HfMo<sub>2</sub>(110) on a Bi<sub>2</sub>Al<sub>4</sub>O<sub>9</sub>(001) substrate by r2SCAN+rVV10 with HSE06 band edges (remark: this method failed a lab check: a barrier's change between two metals on one substrate) => Schottky barrier height for electrons 1.22 eV, Schottky barrier height for holes 2.64 eV
Fm-3m NdN(100) on Fm-3m SrO(100) by r2SCAN+rVV10 with HSE06 band edges (remark: 4f levels left out) => valence-band offset (film minus the substrate) 2.51 eV, conduction-band offset (film minus the substrate) -1.77 eV
1L-WSSe (Se side down) in contact with Pd(111) by r2SCAN+rVV10 => unrelaxed separation energy per unit area 1.17 J/m2, interlayer distance 2.44 Å, WF of the contact 5.28 eV, vacuum level change (sheet-covered minus bare surface) -0.0446 eV
Na (Im-3m) by r2SCAN => E<sub>form</sub> 0.0 eV per atom